DFT results

When hexagonal VB₂ is calculated with LDA, the unit-cell edge length a is 2.958 Å and the cell parameter along the c axis is 2.962 Å. Experimentally, it has a = 2.998 Å.